Crystal	Space group	Theory	ER of the wire-grid polarizer (WGP) at 365 nm [dB]	Wire-grid transmittance T at λ = 365 nm [%]
intermetallic ScTaCo2Bi2	I-42d	Meep, on r2SCAN with the gap of HSE06	40.8	63